Calculated properties

intermetallic W8NbMo (P-1), -3% biaxial strain parallel to (001) by PET-OMAD-S (machine-learned potential) (remark: without LO-TO splitting) → highest Γ-point phonon frequency 264 cm^-1
vanadium monoboride (VB) (Pnma) by GGA-PBEsol (remark: without LO-TO splitting) → highest Γ-point phonon frequency 801 cm^-1
GaAlBi2 (R3m) by r²SCAN (remark: without LO-TO splitting) → highest Γ-point phonon frequency 288 cm^-1
sodium lanthanum silver iodide Na2LaAgI6 (P-3m1) by HSE (remark: without LO-TO splitting) → highest Γ-point phonon frequency 157 cm^-1
Ga4PAsSb2 (R3m), at 1.5 GPa by SevenNet-l3i5 (machine-learned potential) (remark: without LO-TO splitting) → highest Γ-point phonon frequency 338 cm^-1
yttrium scandium gallium nitride YSc2GaN4 (Cmmm), -1.6% biaxial strain parallel to (001) by r²SCAN (remark: without LO-TO splitting) → highest Γ-point phonon frequency 642 cm^-1
TaWSiC3 (P3m1) by r²SCAN (remark: without LO-TO splitting) → highest Γ-point phonon frequency 758 cm^-1
wurtz-stannite copper zinc silicon sulfide, +1.5% biaxial strain parallel to (001) by r²SCAN (remark: without LO-TO splitting) → highest Γ-point phonon frequency 502 cm^-1